DFT results

crystal & case & theory & remark & VB1–VB2 splitting at K [meV] & average electrostatic potential at the top-layer atoms relative to the bottom-layer atoms [mV] \\
\hline
rhombohedral-stacked MoSe$_{2}$ bilayer in the AbA BcB configuration & biaxial strain ε = -4%, site order: bottom to top, uppercase = anion & HSE06 on r²SCAN+rVV10 geometries & not checked against measurements & 37 & -31.3 \\